First-principles data

## elementary step SiCl₄* → SiCl₃* + Cl* on the Si-terminated (101̄2) surface of TaSi₂ at a preadsorbed Si coverage of 11.8 nm⁻², simulation cell of 1.53 nm² in the surface plane
RPBE//rev-vdW-DF2 results
remark: DFT didn't follow the whole path; the reactant is unbound in this method, so this means little
activation barrier from the adsorbed reactant: 0.67 eV

## near-interface V_Si in the HfO₂/SiO₂/Si(001) gate stack, 1.7 Å into the Si from interface 1, upper (001) face of Si against SiO₂, site bonded to 4 Si, EF at the Si VBM, vs. Si
HSE06 results
remark: one site in one model; includes a wider rearrangement of the stack; not converged with the cell's size; not checked against measurements
formation energy (charge -2): 5.36 eV

## the gas-phase ion-pair formation e⁻ + IrCp(vtms) → Ir(vtms)⁺ (rearranged) + Cp⁻ + e⁻, vtms: vinyltrimethylsilane
PBE0-D3(BJ)//ωB97X-D3(BJ) results
remark: not checked against measurements
thermochemical threshold energy at 0 K: 8.37 eV

## alpha-cristobalite SiO₂ (101) surface carrying 4.9 × 10¹⁴ single silanols/cm², band of the O-H stretch of OH bonded to Si (one mode per cell) at the reacting site after the step O-HfCl3* + tBuOH → O-HfCl2(OtBu)* + HCl (earlier: HfCl4 binds at O-H and loses Cl as HCl), lateral cell size 1.6 nm²
r2SCAN+rVV10 results
remark: the product may have lower forms
mean length of the stretching bonds: 0.962 Å
Cartesian force constant between the bond's two atoms (along the bond): 50.0 eV/Å²

## rhombohedral LaAlO3 (R-3c), Zn on Al's site, in its lowest form at each charge
HSEsol results
remark: rough, as the host's stress is far from linear; not checked against measurements
relaxation volume (charge +1, Fermi level at the valence band top): 6.8 Å³
relaxation volume (charge +1, Fermi level at the conduction band bottom): 5.0 Å³

## Si-site C complexed with H in the vicinity of the Si(001)–HfO₂ interface, depth 3.2 Å in the Si, upper (001) face against HfO₂, interface 1
r2SCAN results
remark: one site in one model; the passivant doesn't stay bonded at the defect; its depth differs with its charge; this method missed its lab check
O-H bond length (charge state +1): 0.965 Å
harmonic O-H stretch wavenumber (charge state +1): 3726 cm-1
anharmonic O-H stretch wavenumber (charge state +1): 3534 cm-1
harmonic O-D stretch wavenumber (charge state +1): 2713 cm-1
anharmonic O-D stretch wavenumber (charge state +1): 2611 cm-1

## OH/NH-terminated β-Si₃N₄(0001) (6.0 and 6.0 nm⁻², respectively), reaction O-H* + WF6 → O-WF5* + HF (first ligand exchange), periodic cell with a 1.50 nm² cross section
rev-vdW-DF2//r2SCAN+rVV10 results
remark: r2SCAN+rVV10 missed its lab check on barriers; a lower path may exist
transition-state energy (relative to the separated reactants): 0.68 eV
reverse barrier (from the adsorbed products): 0.83 eV

## clean Ge(100)-p(2×2) buckled-dimer surface after addition of 3.1 Cl atoms per nm², recoil ejection of GeCl from the surface, 6.1 eV of recoil energy imparted along the outward normal to the entire GeCl moiety, attached via 3 Ge–Ge bonds with its Ge lying 2.03 Å beneath the topmost atom, 1.28 nm² simulation cell, 0 K, single run
r2SCAN molecular dynamics results
magnetic moment within the GeCl's atomic spheres (at 16.24 fs): 0.00 μB
magnetic moment within the GeCl's atomic spheres (at 33.82 fs): 0.00 μB
magnetic moment within the GeCl's atomic spheres (at 57.56 fs): 0.18 μB
magnetic moment within the GeCl's atomic spheres (at 82.61 fs): 0.15 μB
magnetic moment within the GeCl's atomic spheres (at 109.41 fs): 0.14 μB
magnetic moment within the GeCl's atomic spheres (at 145.13 fs): 0.19 μB

## Ti(N(CH3)2)2Cl2 adsorbed on Si-terminated C54-TiSi2(111) precovered with 8.8 Si per nm², simulation cell of 1.82 nm² in the surface plane
rev-vdW-DF2 results
remark: this method missed its lab check on clean surfaces; the search may have missed a lower arrangement of the layer; the clean surface's cell may differ in width; it binds differently on the clean surface
change in adsorption energy from the clean surface (positive if weaker): 0.88 eV

## gaseous ZnMe(OAc), name: (acetato)(methyl)zinc
binary-encounter-Bethe (BEB) theory on Hartree-Fock orbitals with an ωB97M-V threshold results
remark: this method missed its lab check
peak total electron-impact ionization cross section: 12.1 Å²

## m-zirconium dioxide, germanium-magnesium pair (Ge_Zr–Mg_Zr), charge -1, spin 1/2, about C1 symmetry, nucleus: Zr with 7 O at 2.01 to 2.33 Å, 2.16 Å from the atom with the most spin
HSE06 results
remark: this charge is never the stable one; the isotropic part is numerically unsure by about 3 MHz; the isotropic part lacks core polarization
principal ⁹¹Zr hyperfine value (smallest in size): 12.6 MHz
principal ⁹¹Zr hyperfine value (middle in size): 14.3 MHz
principal ⁹¹Zr hyperfine value (largest in size): 14.7 MHz

## elementary step Ru(acac)2(CO)₂* → Ru(acac)2(CO)* + CO* on Ru(101̄5) with 10.6 B nm⁻² preadsorbed, 1.69 nm² cell, acac: acetylacetonate
harmonic transition-state theory on RPBE//rev-vdW-DF2 results
remark: the surface itself rearranges; the search may have missed a lower arrangement of the layer; DFT didn't follow the whole path; may be too fast, as any rise to the separated fragments isn't counted
log10 of the forward rate constant in s⁻¹ (200 °C): 5.8
log10 of the forward rate constant in s⁻¹ (300 °C): 7.2
log10 of the forward rate constant in s⁻¹ (400 °C): 8.1
log10 of the reaction probability per collision from the gas (300 °C): -14.1

## zircon-type hafnium orthosilicate, fluorine-phosphorus pair (F_O–P_Si), charge -1, spin 1/2, about C1 symmetry, nucleus: O with 1 P at 1.78 Å and 2 Hf at 2.04 to 2.08 Å, 1.78 Å from the atom with the most spin
HSE06 results
remark: this charge is never the stable one
isotropic ¹⁷O hyperfine coupling a: -123 MHz
axial ¹⁷O hyperfine coupling b (A∥ = a + 2b): -19.8 MHz
net spin on the atom (in its Voronoi cell): 0.131 electrons
net s spin on the atom (in its PAW sphere): 0.014 electrons
net p spin on the atom (in its PAW sphere): 0.091 electrons

## bare Mo(110) slab, surface Mo atom (bonded to 10 Mo, and to N of the adsorbate; 0.2 Å above the adsorbate-free surface's top heavy atom; one of 3 alike) beside intact adsorbed Hf(NEt2)4, surface concentration Γ = 0.65 nm⁻²
r2SCAN ΔSCF on r2SCAN+rVV10 geometries results
remark: its lab check passed, but had no case like this
core-level Mo 3d5/2 binding energy (from the Fermi level, calibrated to one measured line): 227.78 eV
core-level Mo 3d5/2 binding-energy shift (relative to the substrate's own line): -0.11 eV
initial-state part of the Mo 3d5/2 shift (relative to the substrate's own line): 0.01 eV
final-state (screening) part of the Mo 3d5/2 shift (relative to the substrate's own line): -0.12 eV

## C (Fd-3m), Ga on C's site at the intrinsic stacking fault on (111), charge 0, with its carrier, as in a heavily doped crystal
r2SCAN (VASP) results
relaxation volume (far from the fault): 10.8 Å³

## rhombohedral bismuth(III) telluride, palladium substituting for bismuth
r2SCAN+rVV10 with HSE06 band edges results
remark: such peaks were too low in GaN; this method missed its lab check on levels
emission peak if radiative (hole capture at charge -1): 0.30 eV